## polar orthorhombic (Pca21) ZrO2 with La on 6.25% of the cation sites and compensating vacancies on 1.56% of the O sites, (111) film at -1% biaxial strain, one quasi-random Zr30La2O63 cell, uniform polarization reversal with oxygen crossing the cation planes, through Pbcm
DFT (r2SCAN) results
remark: not checked against measurements
polarisation switching barrier: 130.0 meV per formula unit
relative energy of the reversed state (initial state = 0, dopants not redistributed): 8.4 meV per formula unit
half the switched polarization along c: 65.6 μC/cm²

## ZrO2 (polar orthorhombic, No. 29) doped with Zn and W on 3.12% and 3.12% of the cation sites respectively, stress-free, one quasi-random Zr30ZnWO64 cell, uniform polarization reversal with oxygen crossing the cation planes, through Pbcm
DFT (PBEsol) results
remark: not checked against measurements
polarisation switching barrier: 131.4 meV per formula unit
relative energy of the reversed state (initial state = 0, dopants not redistributed): -0.7 meV per formula unit
half the switched polarization along c: 67.8 μC/cm²

## Ge(100)-(2×1), with one F on each dimer atom, etch step (*Ge)2GeF2 + Br2(g) → (*Ge)GeBrF2 + *GeBr (Br2 breaking the Ge-Ge back bond; once the site has reacted with 1 F2), 1.28 nm² cell
r2SCAN+rVV10 results
remark: not checked against measurements
energy change on adsorption of the intact reactant (negative if bound): -0.33 eV
reaction energy from separated reactants to product: -1.34 eV
reaction energy ΔE at the best site identified (product minus isolated reactants): -1.80 eV

## amorphous In-Zn-O with In:Zn = 2:1, Zn atom (bonded to 4 O; 3.53 Å from the defect) at an O vacancy holding one H (charge +1; as H on metal; the missing O was bonded to 3 In; nearest metals In at 1.7 Å, In at 2.0 Å, In at 3.3 Å, Zn at 3.5 Å and In at 3.6 Å)
HSE06 on r2SCAN geometries results
remark: such values missed their lab check; a learned potential made the glass; includes a lasting rearrangement of the glass
⁶⁷Zn quadrupole coupling constant (C_Q): 7.0 MHz

## 2H-phase WSe2 (P63/mmc) with 6.25% substitution of F for Se (dopant density 2.0×10²¹ cm⁻³), bulk layered crystal, periodic array of neutral dopants, at the undoped r2SCAN+rVV10 lattice, site symmetry m, no spin-orbit coupling
r2SCAN on r2SCAN+rVV10 geometries results
remark: not checked against measurements; another form is close in energy, and other methods may prefer it
calculated mean energy of the majority-spin in-gap impurity band above the valence band maximum: 0.29 eV
calculated energy of the in-gap impurity band bottom in the majority-spin channel with respect to the valence band edge: 0.13 eV
calculated majority-spin in-gap impurity band maximum above the valence band edge: 0.43 eV
in-gap impurity band filling (majority spin): 100 %
F character of the majority-spin in-gap impurity band: 6 %
contribution of the atoms neighboring F to the majority-spin in-gap impurity band: 75 %

## HI adsorbed on Ru(0001) precovered with 9.8 CO per nm², 1.02 nm² cell
RPBE//rev-vdW-DF2 results
remark: the same calculation in rev-vdW-DF2 missed its lab check on clean surfaces
adsorbate binding energy (negative = attractive): 0.54 eV

## perovskite BaTiO3 with 2 substitutional Gd_Ba and 1 V_Ba in 8 formula units, lowest arrangement found, stress-free, space group P4mm
r2SCAN+rVV10 results
remark: not checked against measurements; functionals give different forms of the perovskite cell
average Ba bond length: 2.801 Å
shortest Ba bond length: 2.624 Å
effective number of neighbours coordinating barium: 11.2
largest deviation of Ba from its ideal lattice site: 0.17 Å
average Gd bond length: 2.426 Å
shortest Gd bond length: 2.355 Å

## Si(100)-(2×1), with one Cl on each dimer atom, recoil ejection of Si from the surface, kick along the outward normal to the Si atom, which has 4 Si-Si bonds to the surface and lies 3.15 Å below the highest atom, 1.18 nm² cell at 0 K, one trajectory after a recoil of 13.44 eV
r2SCAN molecular dynamics results
backward pull on the Si atom 5.71 fs into the trajectory: 5.17 eV/Å
backward pull on the Si atom 12.03 fs into the trajectory: 4.75 eV/Å
backward pull on the Si atom 17.96 fs into the trajectory: 3.25 eV/Å
backward pull on the Si atom 25.81 fs into the trajectory: 3.85 eV/Å
backward pull on the Si atom 34.89 fs into the trajectory: 3.24 eV/Å
backward pull on the Si atom 45.49 fs into the trajectory: 2.10 eV/Å

## regular Zr-O bond in the interfacial region of orthorhombic Hf0.5Zr0.5O2(100) on amorphous SiO2, 0.6 Å into the orthorhombic Hf0.5Zr0.5O2 from interface 1, total charge 0, reaction: Zr-O + H2O → Zr-OH + H-O
DFT (r2SCAN) results
remark: one path at one site in one model; not checked against measurements
initial-state energy on the reaction path, measured from the bare neutral site and isolated H2O: -0.05 eV
energy of the reaction-path end point relative to the neutral site and H2O at infinite separation: -0.42 eV

## B1 PbSe, interstitial Li atom
hybrid DFT (HSE06) results
remark: a lower state may be missing; this method missed its lab check
highest thermodynamically stable charge state: 1 e
minimum stable charge state: 0.00 e

## surface reaction SiHF_ads → SiH_ads + F_ads on single-crystal Ir(100)
r2SCAN+rVV10//rev-vdW-DF2 results
remark: not checked against measurements
energy of reaction with all species adsorbed separately: -0.01 eV

## HfZrO4 (space group Pc), Ti–Al complex (Ti_Hf–Al_Hf), an ordered alloy, in its lowest form at each charge
hybrid DFT (HSE06) results
remark: the pair may not be bound; the supercell may bias an open shell's anisotropy; not checked against measurements
ΔEf (q = -3, EF = E_VBM) at a hydrostatic volume change ΔV/V0 = -1.5%: 53 meV
ΔEf (q = -3, EF = E_VBM) at a hydrostatic volume change ΔV/V0 = +1.5%: -58 meV
formation energy at -2% (001) biaxial strain relative to the unstrained crystal, charge state -3, Fermi level at the valence band maximum: 6 meV
formation energy at +2% (001) biaxial strain relative to the unstrained crystal, charge state -3, Fermi level at the valence band maximum: -153 meV
ΔEf (q = -3, EF = E_VBM) at -1% strain under uniaxial stress along [100]: -22 meV
ΔEf (q = -3, EF = E_VBM) at +1% strain under uniaxial stress along [100]: 0 meV

## hydroxyl-terminated α-Al2O3(0001), 15.3 bridging OH per nm², reaction OH* + aniline → NHPh* + H2O (surface group's replacement), 1.37 nm² cell
rev-vdW-DF2//r2SCAN+rVV10 results
remark: not checked against measurements; a higher saddle may lie on the way; a lower path may exist; the path ends above the lowest product, and the step's own rise may be far lower; the product isn't quite the equation's
overall kinetic barrier for reaction and desorption (largest cumulative climb between any state and a later one): 3.07 eV

## hydroxylated w-ZnO(0001) with a bridging OH coverage of 5.6 nm⁻², surface O atom (bonded to Zn, and to Sn of the adsorbate; 0.7 Å above the adsorbate-free surface's top heavy atom) beside the adsorbed product of the step O-SnMe(NMe2)2* + H2O → O-SnMe(NMe2)(OH)* + HNMe2 (earlier: SnMe(NMe2)3 binds at O-H and loses NMe2 as HNMe2), coverage 0.92 per nm²
r2SCAN ΔSCF on r2SCAN+rVV10 geometries results
remark: its lab check passed, but had no case like this; the slab has an unscreened polarization field; the product may have lower forms
final-state (screening) contribution to the O 1s binding energy shift from the substrate line: 0.05 eV

## H atom on Si-terminated PtSi(011) with axes b < a < c and a CH3 precoverage of 5.1 nm⁻², 1.58 nm² cell
RPBE//rev-vdW-DF2 results
remark: the same calculation in rev-vdW-DF2 missed its lab check on clean surfaces
formation energy relative to H2(g): 0.23 eV
change in adsorption energy relative to the clean surface (positive = weaker binding): 0.83 eV

## initially bare Cu(111), then modified (added H: 9.1 per nm²), recoil ejection of H from the surface, kick along the outward normal to the H atom, which has 3 H-Cu bonds to the surface and is outermost, 0.66 nm² cell at 0 K, one trajectory after a recoil of 2.72 eV
r2SCAN molecular dynamics results
backward pull on the H atom 2.44 fs into the trajectory: 1.74 eV/Å
backward pull on the H atom 5.41 fs into the trajectory: 1.93 eV/Å
backward pull on the H atom 9.9 fs into the trajectory: 0.77 eV/Å
backward pull on the H atom 15.67 fs into the trajectory: 0.32 eV/Å